Al₃ScN₄ [#215], uniaxial strain ε = +0.8% along [110] by PBE → computed band gap 3.23 eV